Hf₂SnSiO₈ (space group Cmm2), same cell size and shape as Hf₂SnTiO₈ by revPBE0 -> calculated band gap 4.93 eV